GGA-PBEsol run on low-cristobalite SiO2(101) (single-silanol coverage: 4.9 nm⁻²), band of the O-H stretch of hydrogen-bonded OH bonded to Hf and Si (one mode per cell) at the reacting site after the step Hf-O-H* + InMe3 → Hf-O-InMe2* + CH4 (earlier: HfCl4 binds at O-H and loses Cl as HCl, then H2O replaces the grafted group's Cl with OH, releasing HCl (three times)), 1.6 nm² per periodic cell (remark: the product may have lower forms) finished: avg. bond length (stretching bonds) = 0.996 Å
rev-vdW-DF2 run on clean Ru(0001), band of the Ru-C stretch of C bonded to O and Ru (one mode per cell) at the reacting site after the step CoCp(CO)2 → Co(C5H5)(CO)* + CO*, 1.0 nm² per periodic cell (remark: the product may have lower forms) finished: avg. bond length (stretching bonds) = 1.882 Å
GGA-PBEsol run on hydroxyl-covered (0001) face of alpha-Al2O3 with 15.3 bridged OH groups/nm², band of the C-C stretch of CH bonded to two C (mixed with the bend of CH bonded to two C; the highest in wavenumber of 3 such; 2 modes per cell) at the reacting site after the step O-H* + SiPh(OMe)3 → O-SiPh(OMe)2* + MeOH, 1.4 nm² per periodic cell (remark: the product may have lower forms) finished: avg. bond length (stretching bonds) = 1.397 Å
r2SCAN+rVV10 run on hydroxylated monoclinic HfO2(-111) with terminal and bridging OH densities of 2.3 and 2.3 nm⁻² respectively, band of the Hf-O stretch of O bonded to Hf and Si (mixed with the bend of SiH bonded to Hf and two O; the lower in wavenumber of 2 such; one mode per cell) at the reacting site after the step O-H* + SiH3(NSi2H6) → O-SiH3* + disilazane, 1.3 nm² per periodic cell (remark: the product may have lower forms) finished: avg. bond length (stretching bonds) = 2.029 Å, Cartesian IFC between the bonded atoms in the bond direction = 11.4 eV/Å²
GGA-PBEsol run on clean Rh(111), band of the C-C stretch of CH bonded to two C and Rh (mixed with the skeletal bend at Rh bonded to two C and 9 Rh; the 2nd highest in wavenumber of 3 such; one mode per cell) at the reacting site after the step RuCp2 → Ru(C5H5)* + C5H5*, 1.0 nm² per periodic cell (remark: the product may have lower forms) finished: avg. bond length (stretching bonds) = 1.471 Å
rev-vdW-DF2 run on β-Si3N4(0001) surface terminated with 6.0 NH2 and 6.0 NH per nm², band of the symmetric N-H stretch of weakly hydrogen-bonded NH2 bonded to Hf and Si (one mode per cell) at the reacting site before the step N-HfCl3* + N2H4 → N-HfCl2(NHNH2)* + HCl (earlier: HfCl4 binds at N-H and loses Cl as HCl), 1.5 nm² per periodic cell finished: avg. bond length (stretching bonds) = 1.024 Å
rev-vdW-DF2 run on otherwise H-passivated (110) surface of Si, band of the Si-H stretch of SiH bonded to three Si (2 modes per cell) beside the reacting site before the step SiH2Cl2(g) → SiH2Cl* + Cl* (at two bonded surface atoms (bare Si and bare Si)), 1.3 nm² per periodic cell finished: avg. bond length (stretching bonds) = 1.507 Å
r2SCAN+rVV10 run on clean Mo(110), band of the Si-Cl stretch of Cl bonded to Si (mixed with the symmetric Mo-Si stretch of Si bonded to Cl and three Mo; one mode per cell) at the reacting site before the step SiH2Cl* → SiH2* + Cl* (earlier: SiH2Cl2 dissociates at its bond to Cl), 1.1 nm² per periodic cell finished: avg. bond length (stretching bonds) = 2.056 Å, Cartesian IFC between the bonded atoms in the bond direction = 14.6 eV/Å², participation of the named motion in the band = 72 %
r2SCAN+rVV10 run on bare Ir(111), band of the symmetric C-H stretch of CH2 bonded to two C (2 modes per cell) at the reacting site after the step Ru(EtCp)2 → C14H17Ru* + H* (Ru(EtCp)2 dissociates at a C-H bond of an ethyl's CH3), 1.0 nm² cell (remark: the product may have lower forms) finished: avg. bond length (stretching bonds) = 1.099 Å, Cartesian IFC between the bonded atoms in the bond direction = 28.0 eV/Å²
rev-vdW-DF2 run on amorphous InGaZnO4 with 6.9 OH per nm², band of the Ga-O stretch of OH bonded to Ga (mixed with the rock of CH3 bonded to Ga; the higher in wavenumber of 2 such; one mode per cell) at the reacting site before the step O-GaMe2* + H2O → O-GaMe(OH)* + CH4 (earlier: GaMe3 binds at O-H and loses Me as CH4), 1.2 nm² cell (remark: one small patch, and a learned potential made the glass) finished: avg. bond length (stretching bonds) = 1.802 Å